Computed values

Q: What does DFT-HSE06 give for Rb2SrThS4 (P2/m, monoclinic)?
A: The computed least direct gap is 3.23 eV, the computed band gap with spin-orbit coupling is 3.20 eV and the computed least direct gap with spin-orbit coupling is 3.22 eV.

Q: What does r²SCAN+rVV10 give for AsIF8 (C2/c, monoclinic)?
A: The energy of formation is -1.95 eV/atom.

Q: What does DFT-r2SCAN give for CaRh2Zn4 (P4_2/mnm, tetragonal)?
A: The bulk modulus is 102 GPa.

Q: What does DFT-r2SCAN give for Sc4SiS3 (I4/mmm, tetragonal)?
A: The mean Bader basin volume (Sc) is 10.9 Å³, the mean Bader basin volume (Si) is 28.4 Å³ and the mean Bader basin volume (S) is 25.1 Å³.

Task: estimate the DFT-r2SCAN result for Nb9Mo7 (Pm-3m).
Answer: elastic constant (C11) 369 GPa, elastic constant (C12) 143 GPa and elastic constant (C44) 49.8 GPa

Q: What does DFT-r2SCAN give for Li5TcN4 (Pmmn, orthorhombic)?
A: The r2SCAN gap without the coupling is 2.61 eV.

Task: estimate the r²SCAN+rVV10 shifted to the HSE06 gap result for C12H7N2O7Pr (Cc, monoclinic).
Answer: refractive index at long wavelengths 1.93, electronic permittivity 3.73, refractive index at 589 nm 2.05, birefringence at long wavelengths 0.505, birefringence at 589 nm 0.657 and Abbe number 8.1

Q: What does DFT-r2SCAN give for Sr6RhAg2 (P2_1/c, monoclinic)?
A: The states at the Fermi level is 0.58 per eV per atom.

Task: estimate the DFT-r2SCAN result for MgRh3In2 (Cmmm, orthorhombic).
Answer: interband ε2 (3 eV) 10 and interband ε2 (5 eV) 8.4

Task: estimate the r²SCAN+rVV10 result for K3Ce3MgSe8 (R-3m, rhombohedral).
Answer: electrons per atom (filled shells, K 3p) 6.0, band centre from the Fermi level (filled shells, K 3p) -13.78 eV, electrons per atom (filled shells, Ce 5d) 2.0, electrons per atom (filled shells, Ce 4f) 1.0, band centre from the Fermi level (filled shells, Ce 4f) -0.99 eV and electrons per atom (filled shells, Se 4p) 4.8

Q: What does DFT-HSE06 give for Rb2PaUO6 (P4/mmm, tetragonal)?
A: The computed least direct gap is 3.81 eV.

Task: estimate the r²SCAN+U result for Rb2CoPdCl6 (R-3m).
Answer: computed band gap 0.64 eV

Task: estimate the r²SCAN+rVV10 result for Rb3Na3MgBr8 (R-3m, rhombohedral).
Answer: electron density of states mass 0.39 m_e, effective density of conduction states at 300 K 6e+18 per cm³, distance to the next conduction band 1.17 eV, hole mass 4.5 m_e, hole density of states mass 7.6 m_e and effective density of valence states at 300 K 5.2e+20 per cm³

Q: What does DFT-r2SCAN give for Hf6RhIn2 (P-62m)?
A: The mean Bader charge (Hf) is 0.92 e, the mean Bader charge (Rh) is -2.51 e and the mean Bader charge (In) is -1.51 e.

Task: estimate the DFT-r2SCAN result for YZr2Co3 (P4/mmm, tetragonal).
Answer: magnetisation 0.26 T and spin polarisation at Fermi level 45 %

Q: What does DFT-HSE06 give for Ca8Ru3N8 (C2/m)?
A: The sizes of the largest moments within atomic spheres (Ru) is 0.41 μB and the sizes of the largest moments within atomic spheres (N) is 0.15 μB.

Q: What does DFT-r2SCAN give for HfCuAl (Imm2, orthorhombic)?
A: The energy of formation is -0.39 eV/atom.

Q: What does DFT-r2SCAN give for Fe6CoAl (P4/mmm, tetragonal)?
A: The plasma frequency is 5.53 eV, the rms Fermi velocity is 6.02 ×10⁵ m/s, the resistivity times mean free path is 12.0 ×10⁻¹⁶ Ω m², the lowest plasma frequency is 5.39 eV, the highest plasma frequency is 5.80 eV and the resistivity times mean free path along best axis is 11.3 ×10⁻¹⁶ Ω m².

Task: estimate the r²SCAN+rVV10 result for La2Sc2Sb2P (I4/mmm, tetragonal).
Answer: interband ε2 (3 eV) 11 and interband ε2 (5 eV) 9.5

Q: What does DFT-r2SCAN give for Zr4Os2N (Fd-3m, cubic)?
A: The reflectance (450 nm) is 52 %, the reflectance (550 nm) is 57 %, the reflectance (633 nm) is 55 % and the reflectance (650 nm) is 56 %.

Q: What does DFT-r2SCAN give for Zr2FeAl3 (P6_3/mmc, hexagonal)?
A: The log moment slope with log volume is 0.86 and the hydrostatic bulk modulus is 120 GPa.

Task: estimate the r²SCAN+rVV10 result for SiTeSe (C2/m).
Answer: absorption of a small sphere in water (400 to 700 nm) 18 μm²/μm³ and absorption of a small sphere in water (700 to 1350 nm) 4.1 μm²/μm³

Q: What does DFT-r2SCAN give for YPt4 (Imma, orthorhombic)?
A: The mean Bader basin volume (Y) is 12.5 Å³ and the mean Bader basin volume (Pt) is 18.3 Å³.

Q: What does DFT-HSE06 give for CsAl(SeO4)2 (C2/m)?
A: The computed least direct gap is 5.70 eV and the computed band gap with spin-orbit coupling is 5.62 eV.